DFT results

We ran r2SCAN+rVV10 on Si substituting for Ge in Fe3Ge in Fm-3m (1 in 8) (remark: doubtful) and found that its net spin moment of the cell is 55.54 μB.
We ran DFT (PBEsol) on Ta3TiC3Si in Cm and found that its lattice constant a is 9.960 Å, its lattice constant b is 3.047 Å, its lattice constant c is 6.953 Å, its density is 10.63 g/cm³, its mean distance to the nearest neighbour is 2.192 Å and its β of the conventional cell is 104.2 °.